crystal, space group, case, functional, average DOS within approximately ±0.4 eV of the Fermi level [states/eV per atom], spin polarisation of the electronic states near the Fermi level [%], highest spin moment of any atom [μB]
VTi2Te4, "P-1, triclinic", (001)-plane biaxial strain: +1.6%, r²SCAN, 0.427, 76.39, 2.533
Co3PO8, "R-3m, rhombohedral", at 20 GPa, r²SCAN, 0.519, -82.67, 0.485